Calculated properties

Sn-O bond breaking by HF(aq) plus H₃O⁺(aq) in SnO modeled as a Sn(OH)-OSnOH cluster, explicit solvation by 3 extra waters, 1 molar etchant in preassociated form, bond from metal to entering group formed first by ωB97M-V/SMD//B3LYP-D4 (remark: this method missed its lab check; the change with temperature is unreliable; rough, as its top isn't a saddle; the metal has fewer neighbors than in many solids, so may react far more easily than its film; the metal may hold too few waters; ωB97M-V's barriers on metals are below measured ones; forms with a further bridge, which can be much lower, were left out) -> free energy of activation ΔG_act (80 °C, max. rise from reactants or any prior minimum) 37.5 kJ mol⁻¹, common logarithm of the transition-state theory (TST) rate per bond per second with 1 molar pre-associated etchant at 80 °C 7.3
4H-SiC [P63mc], P on Si's site next to vanadium (V, which isn't a vacancy) on Si's site, 4H polytype, charge +1, spin 1/2, on the quasi-cubic site of Si and the quasi-cubic site of Si, about C1 symmetry by PBEsol on HSE06 geometries -> N↑ − N↓ summed over all C atoms 0.00 electrons, N↑ − N↓ summed over all P atoms 0.01 electrons, N↑ − N↓ summed over all Si atoms 0.08 electrons, N↑ − N↓ summed over all V atoms 0.90 electrons
a Si dangling bond (backed by two Si and one O) near the interface of HfO2 on Si(001), 0.6 Å into the Si from interface 2, the lower (001) face of Si against HfO2, total charge 0, reaction: Si• + H2O → Si-OH + H by r2SCAN meta-GGA (remark: one path at one site in one model; the released atom ends up bonded, not free; the start was held apart, and is no minimum; more than one step, with one saddle converged; the path dips below its start; only H's modes are counted; not checked against measurements) -> ZPE(TS) − ZPE(initial state), H isotope -0.191 eV, ΔZPE of the forward barrier for D -0.135 eV, zero-point vibrational energy correction to the reverse activation barrier, ordinary hydrogen (¹H) -0.071 eV, ΔZPE of the reverse barrier with deuterium -0.050 eV, zero-point energy of the products minus that of the reactants, with hydrogen -0.120 eV, reaction ZPE change, products minus reactants, with D -0.085 eV
(111) face of bare rhodium, ordered monolayer of the carboxylic acid C13H23F3O2 (R-COOH → RCOO* + ½ H2, R = 12,12,12-trifluorododecyl) by BEEF-vdW on rev-vdW-DF2 geometries (remark: not checked against measurements; a small difference, which magnifies errors) -> ΔE per added molecule (3.22 → 4.02 molecules/nm², ΔE < 0 favorable) -1.7 eV, ΔE per added molecule (4.02 → 4.60 molecules/nm², ΔE < 0 favorable) -0.9 eV
single-silanol-terminated (101) surface of α-cristobalite SiO₂ with a hydroxyl density of 4.9 nm⁻², etch step (*O)3SiF + HF(g) + H2O(g) → (*O)2SiF2 + *OH + H2O(g) (HF breaking the Si-O back bond, with H2O as the proton's relay; biaxially strained by -4%), periodic slab with a lateral area of 1.50 nm² by HSE06-D3(BJ)//r2SCAN+rVV10 -> computed pre-reaction bandgap of the thin slab with surface states 7.91 eV, energy of the highest occupied state of the initial slab, referenced to vacuum -9.23 eV, lowest unoccupied level of the slab relative to the vacuum level before reaction -1.33 eV, computed band gap E_g of the thin slab after reaction (surface states included, any gas-phase product removed) 7.99 eV, highest occupied eigenvalue of the reacted slab, referenced to the vacuum level, with no gas-phase products present -9.43 eV, position of the slab's lowest empty electronic level after the step and loss of any gaseous product (vacuum level set to zero) -1.44 eV
HI* → H* + I* on RhAl(110) (Al/Rh-terminated) with 4.9 I/nm² preadsorbed, simulation cell of 1.01 nm² in the surface plane by r2SCAN+rVV10//rev-vdW-DF2 (remark: the same calculation in rev-vdW-DF2 missed its lab check on clean surfaces' barriers; a lower path, on which other bonds change too, may exist; it binds differently on the clean surface; the clean surface's value is doubtful) -> transition-state destabilisation relative to the clean surface, both energies referenced to the gas (positive = less stable) 0.81 eV
La at the coincidence interface of Mo(001) with TiN(001), one solute atom per 0.79 nm², matched at 8:9 surface cells, rotated by 45°, TiN strained by -0.7% and -0.7% by DFT (PBEsol) (remark: the same calculation in r2SCAN missed its lab check; an idealized interface, with no sites tried inside the TiN) -> Rice-Wang change in cleavage work per impurity atom (negative when embrittling), impurity left on the TiN side of the cleaved interface 1.63 eV
CH₃O on the (110) surface of molybdenum precovered with 8.0 oxygen atoms per nm², simulation cell of 1.12 nm² in the surface plane by rev-vdW-DF2 -> q_Bader(ads) -0.53 e, ΔWF on adsorption -0.50 eV, highest harmonic wavenumber of the adsorbate 3043 cm⁻¹
Ge-doped zinc-blende ZnO (4.17% of cation sites) with 4.17% compensating cation vacancies, σ = 0, single SQS configuration, Zn₄₄Ge₂O₄₈ by r2SCAN+rVV10 (remark: not checked against measurements) -> a-axis lattice parameter 4.536 Å
ZnO:Ge (P6₃mc) with [Ge] = 8.8×10²⁰ cm⁻³ (2.08% of Zn sites), neutral impurities periodically arranged on sites of 3m symmetry, undoped crystal's r2SCAN cell dimensions, no spin-orbit interaction by HSE06 on r2SCAN geometries (remark: this method missed its lab check) -> shift of the absorption onset to higher energy on filling the rigid bands of the undoped host with as many electrons 1.632 eV, optical effective mass of the undoped host in the rigid-band approximation at the same electron concentration 0.494 m_e, bare plasma frequency ω_p of the pristine host under rigid-band n-type doping to the same carrier density 2.22 eV
ferroelectric orthorhombic hafnium oxide, zirconium-titanium pair (ZrHf–TiHf), charge -1, spin 1/2, about C1 symmetry, nucleus: O with 1 Ti at 2.03 Å, 1 Hf at 2.11 Å and 1 Zr at 2.11 Å, 2.03 Å from the atom with the most spin by PBEsol on HSE06 geometries (remark: the electron may be partly the host's own) -> ¹⁷O isotropic hyperfine coupling constant 5.00 MHz, ¹⁷O dipolar hyperfine coupling T (A∥ = a_iso + 2T) -0.94 MHz, e²qQ/h for ¹⁷O 1.60 MHz, net spin within the atom's Voronoi cell 0.012 electrons
water-solvated Al(OH)₂(H₂O)-PH₂, reactant, before attack at the bond written as a dash by B3LYP-D4/C-PCM -> Al-P bond distance (bond to the leaving group) 2.360 Å
Pca2₁ HfO₂ with La on 9.38% and V on 9.38% of the cation sites, stress-free, one Hf₂₆La₃V₃O₆₄ SQS, monodomain, 1 = long axis, 3 = polarization direction with fluorite as the nonpolar reference by DFT-LDA (remark: not checked against measurements) -> second-order elastic constant C11 119 GPa, second-order elastic constant C22 301 GPa, second-order elastic constant C33 321 GPa, second-order elastic constant C23 93 GPa, second-order elastic constant C13 28 GPa, second-order elastic constant C12 38 GPa
β-Si3N4(0001) with 6.0 F and 6.0 NH per nm², etch step (*N)2SiF2 + COF2(g) → (*N)SiF3 + *N(COF) (COF2 breaking the Si-N back bond; once the site has reacted with 1 HF; the site also has a dative bond to *NH2), 1.50 nm² cell by RPBE//r2SCAN+rVV10 (remark: not checked against measurements; other bonds change too) -> reaction energy ΔE at the best site identified (product minus isolated reactants) 1.00 eV
the reaction TiF4(g) + 11/4 Si3H8(g) → TiSi2(s) + 1/2 SiF2(g) + 3 SiH3F(g) + H2(g) + 11/4 SiH4(g) by rev-vdW-DF2 (remark: this method missed its lab check, putting depositions too far uphill) -> ΔE_rxn (electronic) -0.67 eV, Gibbs free energy change at 200 °C for gaseous reactants and products each at 1 bar -2.36 eV, Gibbs free energy change at 300 °C for gaseous reactants and products each at 1 bar -2.68 eV, Gibbs free energy change at 400 °C for gaseous reactants and products each at 1 bar -3.00 eV
aqueous cleavage of the Si-B bond of SiH2(OH)-BH3⁻ (a cluster model of boron-doped silicon) by acid hydrolysis with H3O⁺, adduct-free direct pathway, 1 M etchant, 3 added explicit waters by LC-ωPBE-D3(BJ)/SMD//B3LYP-D4 (remark: this method missed its lab check; probably too high, as the hydronium must stay beside the bond) -> free energy of activation ΔG_act (25 °C, max. rise from reactants or any prior minimum) 70.3 kJ mol⁻¹, log10(k_Eyring/s⁻¹) per bond at 25 °C with 1 mol/L etchant 0.5